Computed values

subsurface interstitial B under the Al-terminated γ-TiAl(110) surface, indices of the four-atom cell, 1.5 B atoms/nm², most stable site 2.15 to 5 Å deep / rev-vdW-DF2 (remark: this method missed its lab check on pure metals) / absorption energy (B taken from gaseous BH3 minus 3/2 H2, negative if exothermic): -0.85 eV / energy relative to B on the surface: -0.47 eV
phosphorus interstitial in the subsurface region of Mo(110), 1.8 P nm⁻², minimum-energy subsurface site no deeper than 2.15 Å / RPBE on rescaled rev-vdW-DF2 geometries (remark: the same calculation in rev-vdW-DF2 missed its lab check on pure metals; metastable, as a structure with a displaced host atom lies over 1 eV lower) / absorption energy (P taken from gaseous PH3 minus 3/2 H2, negative if exothermic): 4.27 eV / energy relative to P on the surface: 6.32 eV
atomic boron occupying a subsurface interstice of cobalt/silicon-terminated CoSi2(110), 1.2 B nm⁻², minimum-energy subsurface site no deeper than 2.15 Å / r2SCAN+rVV10 on rescaled rev-vdW-DF2 geometries (remark: the same calculation in rev-vdW-DF2 missed its lab check on pure metals; a host atom moved far off its site) / absorption energy (B taken from gaseous BH3 minus 3/2 H2, negative if exothermic): -0.11 eV / energy relative to B on the surface: 0.20 eV
B occupying an interstitial site under the N-terminated (10-11) surface of epsilon-TaN, 1.2 B nm⁻², minimum-energy subsurface site no deeper than 2.15 Å / BEEF-vdW on rescaled rev-vdW-DF2 geometries (remark: the same calculation in rev-vdW-DF2 missed its lab check on pure metals; metastable, as a structure with a displaced host atom lies over 1 eV lower) / absorption energy (B taken from gaseous BH3 minus 3/2 H2, negative if exothermic): 1.52 eV / energy relative to B on the surface: 1.69 eV